First-principles data

Within r²SCAN, dolomite-type BaTi(BO3)2 (R-3) is found to have a mass per unit volume of 4.18 g/cm^3, a decomposition energy ΔE_d (compound minus competing phases) of -13 meV atom⁻¹ and a cohesive energy (E_coh) of 6.64 eV/atom.

Zr7TaO16 (P1) was studied in r²SCAN, where its mass per unit volume equals 6.60 g/cm^3, its decomposition energy ΔE_d (compound minus competing phases) equals 47 meV atom⁻¹ and its cohesive energy (E_coh) equals 7.47 eV/atom.

hexagonal antiperovskite Ba3SbN (P63/mmc) was studied in r²SCAN, where its mass per unit volume equals 5.46 g/cm^3, its decomposition energy ΔE_d (compound minus competing phases) equals -123 meV atom⁻¹ and its cohesive energy (E_coh) equals 3.78 eV/atom.

ordered CoGa0.5Al0.5 (P4/mmm) was studied in r²SCAN, where its mass per unit volume equals 7.75 g/cm^3, its decomposition energy ΔE_d (compound minus competing phases) equals -1 meV atom⁻¹, its cohesive energy (E_coh) equals 4.34 eV/atom and its Fermi-level density of states equals 0.29 per eV per atom.

Within r²SCAN, NdTaO4 (C2/c) is found to have a mass per unit volume of 8.11 g/cm^3 and a decomposition energy ΔE_d (compound minus competing phases) of -61 meV atom⁻¹.

Within r²SCAN, Ag3B5O9 (P212121) is found to have a mass per unit volume of 4.96 g/cm^3, a decomposition energy ΔE_d (compound minus competing phases) of -3 meV atom⁻¹ and a cohesive energy (E_coh) of 5.79 eV/atom.

AlI3Cl6 (C2/c) was studied in r2SCAN+rVV10, where its mass per unit volume equals 3.22 g/cm^3, its decomposition energy ΔE_d (compound minus competing phases) equals 6 meV atom⁻¹ and its cohesive energy (E_coh) equals 2.48 eV/atom.

As measured, CaMg(CO3)2 (R-3) has a density of 2.85 g/cm³ (dolomite, specific gravity). dolomite calcium magnesium carbonate (R-3) was studied in r²SCAN, where its mass per unit volume equals 2.88 g/cm^3, its decomposition energy ΔE_d (compound minus competing phases) equals -6 meV atom⁻¹ and its cohesive energy (E_coh) equals 5.93 eV/atom.

CdC4HO4N3·2H2O (P21/c) was studied in r2SCAN+rVV10, where its mass per unit volume equals 2.61 g/cm^3, its decomposition energy ΔE_d (compound minus competing phases) equals 127 meV atom⁻¹ and its cohesive energy (E_coh) equals 4.76 eV/atom.

AgAl31O48 (R3) was studied in r²SCAN, where its mass per unit volume equals 4.13 g/cm^3, its decomposition energy ΔE_d (compound minus competing phases) equals 28 meV atom⁻¹ and its cohesive energy (E_coh) equals 6.32 eV/atom.

CrSb2S4Br (C2/m) was studied in r²SCAN, where its mass per unit volume equals 4.36 g/cm^3, its decomposition energy ΔE_d (compound minus competing phases) equals 29 meV atom⁻¹ and its cohesive energy (E_coh) equals 3.31 eV/atom.

Within r²SCAN, Sr2InGe3 (Pnma) is found to have a mass per unit volume of 5.18 g/cm^3, a decomposition energy ΔE_d (compound minus competing phases) of 5 meV atom⁻¹, a cohesive energy (E_coh) of 3.52 eV/atom and a Fermi-level density of states of 0.20 per eV per atom.

Experiment gives BiF3 (phase not stated) a density of 8.3 g/cm³ and a cohesive energy of 3.47 eV per atom (heats of formation). β-bismuth trifluoride was studied in r²SCAN, where its mass per unit volume equals 7.94 g/cm^3, its decomposition energy ΔE_d (compound minus competing phases) equals -314 meV atom⁻¹ and its cohesive energy (E_coh) equals 3.84 eV/atom.

In the lab, Cu2MgSiS4 (phase not stated) shows a density of 3.392 g/cm³ (X-ray density, orthorhombic). Cu2MgSiS4 (I-42m) was studied in r2SCAN+rVV10, where its mass per unit volume equals 3.47 g/cm^3, its decomposition energy ΔE_d (compound minus competing phases) equals 9 meV atom⁻¹ and its cohesive energy (E_coh) equals 4.25 eV/atom.

Th3P4-type Th3As4 was studied in r2SCAN+rVV10, where its mass per unit volume equals 9.47 g/cm^3, its decomposition energy ΔE_d (compound minus competing phases) equals -120 meV atom⁻¹ and its cohesive energy (E_coh) equals 6.04 eV/atom.

Ba4Sn11OsO16 (P1) was studied in HSEsol, where its mass per unit volume equals 6.46 g/cm^3 and its decomposition energy ΔE_d (compound minus competing phases) equals 225 meV atom⁻¹.